| Crystal | Functional | Remark | n at 1550 nm |
|---|---|---|---|
| melt-quenched amorphous Si25Se75 (at.%) | r²SCAN with HSE06's shift | a learned potential made the glass | 2.166 |
| melt-quenched amorphous Ge17S83 | r²SCAN with HSE06's shift | a learned potential made the glass | 2.064 |